Within ωB97M-V/C-PCM//B3LYP-D4, the aqueous cleavage of the Si-O bond of Si(OH)3-OH by HO2⁻ (keeping its O-O bond) (3 additional explicit water molecules, 1 M etchant, associative mechanism) (remark: this method missed its lab check) is found to have a G(reactant complex) − G(separated reactants) at 25 °C of -15.6 kJ mol⁻¹, a free energy of the Si–O bond-forming transition state TS1 relative to the isolated reactants at 25 °C of 21.0 kJ mol⁻¹, a ΔG(INT) vs. separated reactants (adduct, 25 °C) of 3.2 kJ mol⁻¹, a Gibbs free energy ΔG at 25 °C of the second transition state, in which the Si–O bond breaks and H is transferred, referenced to infinitely separated reactants of 45.5 kJ mol⁻¹ and a G_rel of the product complex (25 °C, reference: infinitely separated reactants) of -3.9 kJ mol⁻¹. Within ωB97M-V//PBE0-D3(BJ), the gas-phase reaction cyclo[C(CH(CH3)2)CH2CH2C(CH3)CHCH] → cyclo[C(C(CH3)2)CH2CHC(CH3)CHCH] + H2 (remark: not checked against measurements) is found to have a 298 K enthalpy of reaction of 112.9 kJ mol⁻¹. the aqueous half-reaction [Cu(C4H13N3)(H2O)2]²⁺ + e⁻ ⇌ [Cu(C4H13N3)(H2O)]⁺ + H2O (ligand, in any protonation state: diethylenetriamine) was studied in PBE0-D3(BJ)/SMD//B3LYP-D4 with no outer waters and a literature proton hydration energy (remark: the same calculation in ωB97M-V/SMD missed its lab check; the method's mean absolute error on like measurements is 0.38 V), where its standard redox potential (vs. SHE) equals -0.26 V. Vacancy-mediated Mo diffusion in RuTi in Pm-3m (occupying the Ti lattice site, associated with a missing Ti atom) was studied in PBEsol on r2SCAN geometries (remark: the same calculation in r2SCAN missed its lab check), where its Q at fixed vacancy concentration equals 3.06 eV. An O atom (bonded to 1 Ga and 2 Zn; 2.63 Å from the defect) at an O vacancy holding one H (charge -1; as H on metal; the missing O was bonded to 3 Ga; nearest metals Ga at 1.6 Å, Ga at 1.8 Å, Ga at 2.1 Å, Ga at 3.4 Å and Ga at 3.6 Å) in amorphous In-Ga-Zn oxide (In:Ga:Zn = 1:3:2) was studied in r2SCAN meta-GGA (remark: not checked against measurements; a learned potential made the glass; metals trap two of the electrons, and in HSE06 such forms are almost never as stable as charge +1; without the cell's charged background, about 0.2 eV higher per unit of positive charge; with the core hole its sign may differ), where its initial-state contribution to the O 1s binding energy shift from the average over O atoms in the defect-free film equals -0.84 eV and its O 1s binding energy shift without final-state effects, relative to the same atom in the absence of the defect equals -0.12 eV. Within r2SCAN meta-GGA, the W_Al + O_i defect complex in Al in Fm-3m (108-atom host supercell, defects separated by 5.23 Å, no host atom adjacent to both, 4 aluminum atoms next to the oxygen) is found to have a relaxation volume difference ΔΩ_rel (pair minus sum of isolated defects) of 0.4 Å^3, a largest displacement among the host lattice atoms of 0.15 angstrom, a W Bader charge of -4.05 e, a shortest W-Al interatomic distance of 2.76 angstrom, an offset Δr(W) from the lattice site of 0.02 angstrom and an O Bader charge of -1.86 e. Within r2SCAN + Boltzmann transport with a constant mean free path, alpha-NaHg (geometry optimized at the r²SCAN level, axis convention c < a < b) (remark: this method missed its lab check; so anisotropic that a polycrystal's value can lie far from the mean) is found to have a low-field Hall coefficient R_0 for H ∥ a at T = 295 K of -3.79 ×10⁻¹⁰ m³/C, a low-field ordinary Hall constant at 295 K for a field applied along the b direction (positive if hole-like) of -2.89 ×10⁻¹⁰ m³/C, an ordinary Hall coefficient R_0 in the low-field limit (T = 295 K, H ∥ c, negative for electrons) of -4.01 ×10⁻¹⁰ m³/C and an ordinary Hall coefficient R_0 in the weak-field limit at 295 K, averaged over directions (negative for electron-like carriers) of -3.56 ×10⁻¹⁰ m³/C. Within transition-state theory on r2SCAN+rVV10, bis(dimethylamino)dimethylsilane adsorbed on amorphous HfO2 surface bearing 6.7 OH groups per nm² (1.19 nm² surface unit cell, gas-phase pressure of 10 Pa) (remark: not checked against measurements; one patch of a glass that a learned potential made) is found to have a log10 of the equilibrium fractional coverage by the intact molecule at 250 °C, ignoring reactions of -5.0. the gas-phase silylation reaction MoO2I2 + SiH4 → MoO2(SiH3)I + HI was studied in ωB97X-D3(BJ) (remark: a species has a lower, rearranged form), where its Mo-Si distance (new bond, first product) equals 2.55 angstrom, its Mo-Si Mayer BO (bond formed, product 1) equals 0.93 and its Hirshfeld atomic charge of molybdenum in product 1 equals 0.71 e. Within PBE0-D3(BJ)/SMD//B3LYP-D4, the aqueous reaction with reactants HF and Si(OSiH3)4 and products SiF(OSiH3)3 and SiH3(OH) (purely implicit solvation in pure water, undissociated molecules at 1 M) (remark: checked against only a few measurements; the continuum hydrates HF too weakly) is found to have a ΔG_rxn at 25 °C of -21.9 kJ mol⁻¹. Within r2SCAN meta-GGA, a Ga atom (bonded to 4 O; 3.87 Å from the defect) at an O vacancy holding one H (charge +1; as H on metal; the missing O was bonded to 1 In, 2 Ga and 1 Zn; nearest metals Ga at 1.8 Å, Zn at 2.1 Å, In at 2.3 Å, Ga at 2.3 Å and Ga at 3.4 Å) in amorphous form of InGaZnO4 (remark: not checked against measurements; a learned potential made the glass; without the cell's charged background, about 0.2 eV higher per unit of positive charge; with the core hole its sign may differ) is found to have an initial-state contribution to the Ga 1s binding energy shift from the average over Ga atoms in the defect-free film of 0.12 eV and a Ga 1s binding energy shift without final-state effects, relative to the same atom in the absence of the defect of 0.10 eV. Ni at the Σ = 9 (221)[1-10] symmetric tilt grain boundary in fcc Cu (substitutional at Cu site, 2.61 solute atoms/nm²) was studied in PBEsol + Landauer transport (remark: the same calculation in r2SCAN missed its lab check on pure metals' clean boundaries; the solute hardly binds there; the solute's site lies off the boundary plane; may not be converged), where its excess specific resistance relative to the clean boundary equals 0.047 fΩ m², its ASR (area-specific resistance) equals 0.293 fΩ m², its mean electron reflectance equals 25.1 % and its areal Landauer conductance equals 0.8541 ×10¹⁵ S/m². PH3/RhSi(011) (MnP-type, Si-terminated, axes b < a < c) was studied in rev-vdW-DF2 (remark: this method missed its lab check on binding energies), where its Gibbs adsorption energy within the harmonic approximation at 200 °C and 10 Pa equals 0.10 eV, its Gibbs adsorption energy within the harmonic approximation at 300 °C and 10 Pa equals 0.33 eV and its Gibbs adsorption energy within the harmonic approximation at 400 °C and 10 Pa equals 0.57 eV. Within PBE0-D3(BJ) on r2SCAN+rVV10 geometries, one NO molecule in a-SiOC (9 at.% C, H-free, Si42C10O64 supercell) (lowest-energy site in one cell, centered 3.12 Å from the nearest atom of the pristine glass, shortest contact N–O 2.96 Å) (remark: not checked against measurements; the glass is a bond-switching model; the search can miss sites where the gas takes an electron or reacts) is found to have an incorporation energy relative to the isolated gas species (negative if bound) of -0.28 eV. Within r2SCAN on r2SCAN+rVV10 geometries, a C atom (bonded to H, 2 C and Ru, and to Si of the surface) of intact adsorbed RuCp2 on bare β-Si3N4(0001) (coverage 0.67 per nm²) (remark: the surface is metastable, as it has a lower form; partly dissociated, with a bond stretched by over 18%) is found to have a C Bader charge (ground state) of -0.59 e, a net Bader charge of the core-ionized carbon atom, core-hole charge included of -1.25 e and an adsorbate's uptake of Bader electrons in response to core ionisation (overstates the charge transfer) of 0.37. Within r2SCAN meta-GGA, an O vacancy with added 2 H near the interface of amorphous HfO2 on amorphous InGaZn4O7 (2.7 Å into the amorphous InGaZn4O7 from interface 1) (remark: one site in one model; shallow levels aren't counted; the passivant doesn't stay bonded at the defect) is found to have a q for E_VBM ≤ E_F ≤ E_CBM in a-InGaZn4O7 of 4 e. SiF(CH3)3 adsorbed on Ir(111) was studied in rev-vdW-DF2, where its C–Si bond length in the adsorbate equals 1.87 angstrom and its Si–F bond length in the adsorbate equals 1.62 angstrom. Within transition-state theory on HSE06-D3(BJ)//r2SCAN+rVV10, the reaction O-H* + Ru(tmm)(CO)3 → O-Ru(CO)3(tmm·H)* (Ru(tmm)(CO)3 = tricarbonyl(trimethylenemethane)ruthenium) at a full inhibitor layer of ethanol (bound by EtOH + OH* → C2H5O* + H2O; 4.7 per nm²), less one molecule per cell, on amorphous Ta2O5 surface bearing 4.7 OH groups per nm² (1.27 nm² surface unit cell, gas-phase pressure of 10 Pa) (remark: not checked against measurements; one patch of a glass that a learned potential made; the product can fall back, so it assumes a further step that takes 1 s; the slab has a lower form; with estimated vibrations) is found to have a common logarithm of the net per-site reaction rate in s⁻¹ at 150 °C, competition from other reactions ignored of -9.3, a common logarithm of the net per-site reaction rate in s⁻¹ at 250 °C, competition from other reactions ignored of -8.4 and a common logarithm of the net per-site reaction rate in s⁻¹ at 350 °C, competition from other reactions ignored of -9.2. the gas-phase dissociative ionization e⁻ + Cu(OH)(Me-amd) → Cu(Me-amd)⁺ + OH + 2 e⁻ (Me-amd: N,N'-dimethylacetamidinato) was studied in ωB97M-V//ωB97X-D3(BJ) (remark: not checked against measurements), where its minimum energy thermochemically required for the reaction at 0 K equals 9.97 eV. Within r2SCAN ΔSCF on r2SCAN+rVV10 geometries, a C atom (bonded to 3 H and Zn; one of 2 alike) of intact adsorbed ZnMe2 on bare, unpassivated (110) RuAl (surface concentration Γ = 1.00 nm⁻²) (remark: not checked against measurements; at best metastable, as a reacted form is lower) is found to have a core-level C 1s binding-energy shift (relative to C bonded to 3 H and Zn in gaseous ZnMe2, after adding the adsorbate-free surface's work function) of -1.59 eV, an initial-state part of the C 1s shift (relative to C bonded to 3 H and Zn in gaseous ZnMe2, after adding the adsorbate-free surface's work function) of 1.18 eV and a final-state (screening) part of the C 1s shift (relative to C bonded to 3 H and Zn in gaseous ZnMe2, after adding the adsorbate-free surface's work function) of -2.77 eV. gallium- and phosphorus-doped TiO2 anatase (1 Ga and 1 P in place of titanium in 16 formula units) (minimum-energy configuration among those examined, no residual stress, sp. gr. P1, anatase parent-cell axes (a ≤ b), monodomain at constant strain and 0 K) was studied in r2SCAN+rVV10 with PBEsol's Born charges and ε∞ (remark: this method missed its lab check; the cell is polar, so this may be a frozen ferroelectric's response), where its average static dielectric constant equals 38.9, its static dielectric constant along a equals 45.8, its b-axis static k value equals 48.3 and its zero-frequency relative permittivity for E ∥ c equals 22.7. Within rev-vdW-DF2, the CH2CH2CH2CH2CH2CH ring adsorbed on Mo(321) is found to have a Bader charge on the adsorbate (net) of -0.42 e, an adsorption-induced work function change at a coverage of one adsorbate per 1.11 nm² of -0.62 eV and a top harmonic vibrational frequency of the adsorbed species of 2971 cm-1. GaAs (F-43m) with Ge on 6.25% of the As sites (1.4×10²¹ cm⁻³) (periodic array of neutral dopants, at the undoped r2SCAN lattice, no spin-orbit coupling) was studied in LAK on r2SCAN geometries (remark: the same calculation in HSE06 missed its lab check), where its calculated host band gap change from the same number of free holes alone (jellium countercharge, no dopant atoms) equals 0.001 eV, its optical bandgap increase of the undoped host with as many holes in a homogeneous neutralizing background equals 0.626 eV, its hole optical effective mass (undoped host, same hole concentration, jellium background) equals 0.456 mₑ and its unscreened ħω_p (undoped host, same hole concentration in jellium) equals 2.04 eV. Within RPBE on rescaled rev-vdW-DF2 geometries, C in place of one Nb atom 4.1 Å below the Si-terminated NbSi2(10-12) surface (C relaxes off the site) (remark: the same calculation in rev-vdW-DF2 missed its lab check on pure metals) is found to have a substitutional incorporation energy (C supplied by gaseous CH4 minus 2 H2, displaced Nb going to crystalline Nb) of 7.17 eV.